[HSE06] HfPdCuGa (#216), zirconium incorporated on the hafnium sublattice (Zr(Hf)), 1 in 8: density of electronic states g(E) within roughly 0.4 eV on either side of the Fermi level = 0.275 states/eV per atom
[PBEsol] CdSn2O2Br2, nitrogen incorporated on the oxygen sublattice (N(O)) in a sheet, 25% N: work function Φ = 5.6 eV
[HSEsol] Co2AlSi2 (P-3m1), Mn substituting for Co, 1 in 12: density of electronic states g(E) within roughly 0.4 eV on either side of the Fermi level = 0.288 states/eV per atom
[HSE06] La2AsTe (P4/mmm), (110) surface, 15.6 Å film: work function Φ = 2.8 eV
[r2SCAN+rVV10] RaMn2O3 (C2/m), Fe substituting for Mn, 1 in 12: net spin magnetic moment per cell = 1 Bohr magnetons, maximum atom-resolved spin moment = 4.126 Bohr magnetons
[r²SCAN] NiAuSn4 (#14), (001) surface, 13.2 Å film: mean nearest-neighbor separation = 2.622 Å, extent of the slab's atomic coordinates along the surface normal = 10.87 Å, shortest interatomic distance d_min = 2.502 Å
[TASK] Ca2Ir3Si (#166): density of electronic states g(E) within roughly 0.4 eV on either side of the Fermi level = 0.508 states/eV per atom
[r2SCAN+SOC] MgGa2 (I4/mmm), (110) surface, 6.4 Å film (remark: doubtful): density of electronic states g(E) within roughly 0.2 eV on either side of the Fermi level = 0.370 states/eV per atom
[HSE06] ZnCdHg4Se2Te4 (#5): average electron effective mass = 0.31 mₑ
[HSE06] KRuO4 (I41/a): magnetic moment per atom = 0.2 μB/atom
[PBEsol] Zr4Ga2Se3S5 (#8): formation enthalpy = -1.3 eV/atom
[r2SCAN+rVV10] IrCo2Ga (#216), (110) surface, 6.2 Å film: density of electronic states g(E) within roughly 0.2 eV on either side of the Fermi level = 0.589 states/eV per atom, degree of spin polarisation around E_F = -51.96 %, maximum atom-resolved spin moment = 2.306 Bohr magnetons
[r2SCAN+D3(BJ)] ZrTiSn2Se8 (P3m1), Bi substituting for Sn (site 2 of 2), 1 in 6: lattice parameter along the a axis = 3.772 Å, c = 24.62 Å, average distance from the impurity site to the 6 nearest atoms = 2.827 Å, ΔV_atom/V_atom = 0.862 %
[vdW-DF2] LaPdSi (I41md): density of electronic states g(E) within roughly 0.2 eV on either side of the Fermi level = 0.609 states/eV per atom
[SG4] Ta2WTe4S2 (Cm) (remark: doubtful: it includes the strain energy of another functional's geometry): formation energy referenced to the C2/m phases of Ta2WTe6 and Ta2WS6 = 8.581 meV per atom
[HSE06] Cs2Tl3Cl5 (#12), (010) surface, 4.6 Å film: calculated minimum direct band gap = 4.828 eV